Computed values

compound	space group	theory	remark	result
triclinic Cl14 Cs1 Pa1	P1	r2SCAN+rVV10 shifted to the HSE06 gap	-	theoretical onset above band gap 0.00 eV; onset of direct absorption at 10 per μm 3.09 eV; direct absorption at 589 nm 0.00 per μm; efficiency of an ideal solar cell 0.5 μm thick by direct absorption 9.7 %
TbSF	P4/nmm	r2SCAN shifted to the HSE06 gap	4f levels left out	theoretical onset above band gap 0.45 eV; onset of direct absorption at 10 per μm 4.10 eV; direct absorption at 589 nm 0.00 per μm; efficiency of an ideal solar cell 0.5 μm thick by direct absorption 9.8 %
rhombohedral Cl6 Cu2 Re1	R-3	r2SCAN+rVV10 shifted to the HSE06 gap	-	theoretical onset above band gap 0.16 eV; onset of direct absorption at 10 per μm 2.42 eV; direct absorption at 589 nm 0.00 per μm; efficiency of an ideal solar cell 0.5 μm thick by direct absorption 15.2 %
tetragonal rubidium silicide	I4_1/acd	r2SCAN shifted to the HSE06 gap	-	theoretical onset above band gap 0.24 eV; onset of direct absorption at 10 per μm 2.19 eV; direct absorption at 589 nm 6.2 per μm; efficiency of an ideal solar cell 0.5 μm thick by direct absorption 20.0 %
tetragonal Au1 Cs2 H5	I4mm	r2SCAN shifted to the HSE06 gap	-	theoretical onset above band gap 0.03 eV; onset of direct absorption at 10 per μm 3.54 eV; direct absorption at 589 nm 0.00 per μm; efficiency of an ideal solar cell 0.5 μm thick by direct absorption 14.7 %
monoclinic Br5 Np1 Tl1	C2/c	r2SCAN+rVV10 shifted to the HSE06 gap	-	theoretical onset above band gap 0.21 eV; onset of direct absorption at 10 per μm 4.09 eV; direct absorption at 589 nm 0.00 per μm; efficiency of an ideal solar cell 0.5 μm thick by direct absorption 7.2 %
orthorhombic Cu1 La1 S3 Sr1	Pnma	r2SCAN shifted to the HSE06 gap	-	theoretical onset above band gap 0.26 eV; onset of direct absorption at 10 per μm 3.30 eV; direct absorption at 589 nm 0.14 per μm; efficiency of an ideal solar cell 0.5 μm thick by direct absorption 15.9 %
monoclinic Br8 Pu1 Zn2	C2/m	r2SCAN+rVV10 shifted to the HSE06 gap	-	theoretical onset above band gap 0.06 eV; onset of direct absorption at 10 per μm 1.42 eV; direct absorption at 589 nm 1.5 per μm; efficiency of an ideal solar cell 0.5 μm thick by direct absorption 29.3 %
triclinic O20 V5 W3	P1	r2SCAN+U shifted to the HSE06 gap	-	theoretical onset above band gap 0.21 eV; onset of direct absorption at 10 per μm 2.17 eV; direct absorption at 589 nm 6.2 per μm; efficiency of an ideal solar cell 0.5 μm thick by direct absorption 12.0 %
monoclinic Cl6 Mg1 Ni1 Rb1	C2	r2SCAN+U+rVV10 shifted to the HSE06 gap	-	theoretical onset above band gap 0.01 eV; onset of direct absorption at 10 per μm 1.75 eV; efficiency of an ideal solar cell 0.5 μm thick by direct absorption 29.7 %
tetragonal P1 Pd1 Rb1 Se4	I4/mcm	r2SCAN+rVV10 shifted to the HSE06 gap	-	theoretical onset above band gap 0.69 eV; onset of direct absorption at 10 per μm 3.05 eV; direct absorption at 589 nm 0.00 per μm; efficiency of an ideal solar cell 0.5 μm thick by direct absorption 6.0 %
triclinic La5 Mo4 O16	P1	r2SCAN+U shifted to the HSE06 gap	-	theoretical onset above band gap 0.40 eV; onset of direct absorption at 10 per μm 3.77 eV; direct absorption at 589 nm 6.6 per μm; efficiency of an ideal solar cell 0.5 μm thick by direct absorption 17.7 %
Li4SnSb2	R-3m	r2SCAN shifted to the HSE06 gap	-	theoretical onset above band gap 0.35 eV; onset of direct absorption at 10 per μm 1.26 eV; direct absorption at 589 nm 72 per μm; efficiency of an ideal solar cell 0.5 μm thick by direct absorption 20.1 %
BeZnSn2As4	I-4	r2SCAN shifted to the HSE06 gap	-	theoretical onset above band gap 0.09 eV; onset of direct absorption at 10 per μm 2.17 eV; direct absorption at 589 nm 8.4 per μm; efficiency of an ideal solar cell 0.5 μm thick by direct absorption 30.1 %
monoclinic Cr1 O12 Pu3 Tl2	C2/m	r2SCAN shifted to the HSE06 gap	-	theoretical onset above band gap 0.15 eV; onset of direct absorption at 10 per μm 2.29 eV; direct absorption at 589 nm 2.3 per μm; efficiency of an ideal solar cell 0.5 μm thick by direct absorption 20.7 %
trigonal Ag1 Er1 P2 Se6	P-31c	r2SCAN+rVV10 shifted to the HSE06 gap	4f levels left out	theoretical onset above band gap 0.16 eV; onset of direct absorption at 10 per μm 2.98 eV; direct absorption at 589 nm 0.00 per μm; efficiency of an ideal solar cell 0.5 μm thick by direct absorption 9.5 %